Simulation summary

Compound; System; Functional; Remark; Result
pristine W(110); "bis(ethylbenzene)molybdenum adsorbed on a full inhibitor layer of butylphosphonic acid (bound by BuPO3H2 → PC4H10O3* + ½ H2; 5.4 per nm²), 1.48 nm² of surface per supercell"; transition-state theory on r2SCAN+rVV10; "not checked against measurements; with estimated vibrations"; log10 of the rate constant of molecular desorption in s⁻¹ (150 °C) 12.1
pristine Ru(0001); "reaction [C4H7O]* + Hf(OtBu)4 → OtBu* + [C4H7O]Hf(OtBu)3* (Hf(OtBu)4 = tetrakis(tert-butoxo)hafnium) at a full inhibitor layer of butanal (bound by butanal → C4H7O* + ½ H2; 3.8 per nm²), less one molecule per cell,, 1.57 nm² of surface per supercell"; rev-vdW-DF2//r2SCAN+rVV10; not checked against measurements; "transition-state energy (relative to the separated reactants) 1.60 eV; activation barrier (from the adsorbed state) 2.60 eV; reaction energy (from the separated reactants to the adsorbed products) -0.25 eV"
formation of Si(OH)(CH3)3 and SiF3(OH) from Si(CH3)3(OSiF3) and H2O in aqueous solution; 1 molar in pure water, molecules treated as undissociated, explicit solvent omitted; LC-ωPBE-D3(BJ)/SMD//B3LYP-D4; checked against only a few measurements; Gibbs energy of reaction at 25 °C 15.2 kJ/mol
(110) surface of molybdenum with a 2×1 superstructure of oxygen in threefold hollows at half-monolayer coverage; "surface Mo atom (bonded to O and 10 Mo, and to O and C of the adsorbate; 1.1 Å below the adsorbate-free surface's top heavy atom) beside reacted tricarbonyl(1,3-cyclohexadiene)ruthenium (split into C8H8O2Ru (on Mo and O) and CO (on Mo)), coverage = 0.89/nm2"; RPBE ΔSCF on r2SCAN+rVV10 geometries; "its lab check passed, but had no case like this; other products may be lower"; "core-level Mo 3d5/2 binding energy (from the Fermi level, calibrated to one measured line) 228.23 eV; core-level Mo 3d5/2 binding-energy shift (relative to the substrate's own line) 0.33 eV"
beta-Ga2O3 (C2/m) containing 3.2×10²¹ boron atoms per cubic centimeter in place of 8.33% of its gallium atoms; ordered neutral dopants, site CN = 4 (O neighbors), undoped-host lattice (r2SCAN), w/o SOC; LAK on r2SCAN geometries; "the same calculation in HSE06 missed its lab check; other states lie between the host-like edges"; theoretical change in the band gap on doping (between the host-like band edges) 0.126 eV
reaction 10/3 RuAl(s) + Ru(CO)5(g) → 5/3 Al2O3(s) + 13/3 Ru(s) + 5 C(s); -; RPBE//rev-vdW-DF2; this method missed its lab check, putting depositions too far uphill; "electronic reaction energy -11.03 eV; reaction free energy with each gas at 1 bar (200 °C) -8.86 eV; reaction free energy with each gas at 1 bar (300 °C) -8.43 eV; reaction free energy with each gas at 1 bar (400 °C) -8.00 eV"
formation of Si(OH)2(AsH2)(SiH3) and SiH4 from H2O and Si(OH)(AsH2)(SiH3)2 in aqueous solution; 1 molar in pure water, molecules treated as undissociated, explicit solvent omitted; PBE0-D3(BJ)/SMD//B3LYP-D4; checked against only a few measurements; Gibbs energy of reaction at 25 °C -82.8 kJ/mol
molecule of O2 occupying an interstice in an amorphous oxide of In and Ga in the atomic ratio 2:1; charge state 0, S = 1 O2 molecule, metal coordination number 0 for both O atoms; r2SCAN meta-GGA; a learned potential made the glass; "O-O bond length 1.209 Å; highest harmonic wavenumber of the defect's atoms, with the host held 1536 cm-1; mean Bader charge of that O -0.07 e"
a regular Al-O bond near the interface of Al2O3 on GaN(0001); 1.6 Å into the amorphous Al2O3 from interface 1, the Ga face, (0001), of GaN against Al2O3, total charge 0, reaction: Al-O + H2O → Al-OH + H-O; r2SCAN+rVV10; "one path at one site in one model; the bonds that change differ from those named; a higher saddle may be missing; more than one step, with one saddle converged; not checked against measurements"; energy of the transition state relative to the neutral site alone and H2O in the gas 0.94 eV
Ti atom occupying an W site in amorphous W4N; mean of the per-site values; RPBE on r2SCAN geometries; "not checked against measurements; a learned potential made the glass; other atoms move most in some hops; sites were chosen for an easy hop of the host's atom"; barrier to hop into a neighbouring W vacancy 0.40 eV
c-Si; defect pair of a Ni interstitial and substitutional Zn, net spin moment: 2 μB for charge 0, 1 μB for charge -1; HISS; "the spin is unsure; such values missed their lab check"; "emission width at 0 K (electron capture at charge 0) 0.11 eV; emission width at 0 K (hole capture at charge -1) 0.10 eV"
gas-phase dissociation Ni(OH)(acac) → Ni(OH) + acac; acac: acetylacetonato; B2GP-PLYP-D3(BJ)//ωB97X-D3(BJ); "not checked against measurements; spin-contaminated; an electronic state is unsure"; bond dissociation energy at 0 K 4.70 eV